First-principles data

BAl2As2Sb (Imm2) by PBEsol => static permittivity 12.6
wurtzite AlP, at 1 GPa by PBE+D3 => static permittivity 10.3 [experiment: AlP (zincblende, F-43m) at ambient pressure: static permittivity = 9.8]
TiO₂ (P4₂/mnm), on the lattice of GeO2 by PBE => static permittivity 103.0 [experiment: unstrained TiO2 (rutile, P42/mnm): static permittivity = 173 (single crystal, along the principal crystal axis)]
B1 SrTe by PBE => static permittivity 11.9
wurtzite BAs (P6₃mc), +2% biaxial strain in the (0001) plane by PBE => static permittivity 9.9
GaN (P6₃/mmc) by PBE => static permittivity 69.7 [experiment: GaN (2H, P63mc): static permittivity = 9.9 (300 K)]
ordered ScIn₀.₅Ga₀.₅O₃ (P-3m1) by PBE => static permittivity 30.3
Al₃P₂As (P3m1) by r2SCAN => static permittivity 9.7